Calculated properties

crystal	symmetry	case	theory	result
Al3 Co2 W3	P-62m, No. 189	+2.4% biaxial strain in the (11-20) plane	MACE-MPA-0 (machine-learned potential)	volume 14 Å³ per atom
S1 Se2 Te1 V1 W1	P3m1, No. 156	-	PBEsol+DMFT	largest lasting moment of a d shell in the paramagnet 0.608 μB; largest instantaneous moment of a d shell 1.882 μB; mass enhancement of the quasiparticles 1.538